Simulation summary

DFT-r2SCAN predicts that LiBe3O2(BO3) [No. 4] has a V/N of 7.4 Å^3/atom.

DFT-r2SCAN predicts that Zr2Ta8Mn9 [No. 139] has a modulus of rigidity (G) of 99 GPa and an E of 252 GPa.

r2SCAN+rVV10 gives Hf3MoAs6 [No. 11] a formation enthalpy of -0.69 eV atom⁻¹.

DFT-r2SCAN gives Sc4Mn2CH [Fd-3m] a mass per unit volume of 3.90 g/cm3, an energy relative to the most stable decomposition products of 202 meV atom⁻¹, a cohesive energy of 4.27 eV atom⁻¹ and a density of states at the Fermi level of 0.58 per eV per atom.

r2SCAN+U gives CuCrO4 [C2/c] a modulus of rigidity (G) of 37 GPa and an E of 89 GPa.

DFT-r2SCAN predicts that γ-MoC has a mass per unit volume of 8.67 g/cm3, a cohesive energy of 6.78 eV atom⁻¹ and a density of states at the Fermi level of 0.192 per eV per atom. Experimentally, it has a density of 8.774 g/cm³ (WC type, 298 K, theoretical, from lattice constants).

DFT-r2SCAN predicts that SrFeAsO [No. 11] has a V/N of 17.7 Å^3/atom.

DFT-PBEsol predicts that hexagonal Cr2N has a total magnetic moment per atom of 0.00 μ_B/atom.

DFT-r2SCAN gives the (010) surface of CuV8O20 [Amm2] a valence band maximum below the vacuum level of 5.80 eV.

DFT-HSE06 gives AgSbTeSe [P3m1] a computed band gap E_g of 0.99 eV.

QSGW with the vertex gives GaTe3Cl4 [P1] a bandgap E_g (QSGW + vertex) of 2.70 eV and a lowest direct QP bandgap (QSGW incl. vertex correction) of 2.70 eV.

DFT-r2SCAN gives InMo3N5 [No. 12] a mass per unit volume of 5.75 g/cm3, an energy relative to the most stable decomposition products of 101 meV atom⁻¹, a cohesive energy of 5.16 eV atom⁻¹ and a density of states at the Fermi level of 0.19 per eV per atom.